Computed values

PET-OMat-S (machine-learned potential) run on SnMgLi₂Se₄ (space group P2/m) (remark: without LO-TO splitting) finished: top optical phonon = 290 cm⁻¹
DFT-r2SCAN run on ZrPt6Si4 (space group P-6m2) finished: lattice constant a = 7.177 Å, lattice constant c = 3.768 Å, density = 13.58 g/cm³, mean distance to the nearest neighbour = 2.447 Å
PET-OMat-S (machine-learned potential) run on AuLa₃ (space group P4/mmm) finished: elastic constant C44 = 23.87 GPa, Poisson's ratio (Hill average) = 0.268, longitudinal speed of sound in a polycrystal = 2.590 km/s, transverse speed of sound in a polycrystal = 1.459 km/s, elastic Debye temperature = 152.6 K
DFT-PBEsol run on Sc₂BaO₂ (space group I4/mmm) (remark: without LO-TO splitting) finished: top optical phonon = 537 cm⁻¹